{"compound": "chalcopyrite LiGaTe2", "space_group": "I-42d", "system": "(102) surface", "method": "r2SCAN+rVV10", "surface formation energy [J/m2]": 0.5}
{"compound": "BaLaThCu3Sb4", "space_group": "P1", "method": "phonons at Γ and the response to a field (r2SCAN+rVV10)", "total (electronic + ionic) dielectric constant passed to AMSET": 28.2, "effective PO phonon energy ħω_PO [meV]": 15}
{"compound": "Cu2B2SeS3", "space_group": "C2", "method": "r2SCAN, of the electrons alone, at long wavelengths", "birefringence": 0.085, "RI": 2.842}
{"compound": "Tl3BiO3", "space_group": "R3m", "method": "rev-vdW-DF2", "calculated Eg [eV]": 0.5}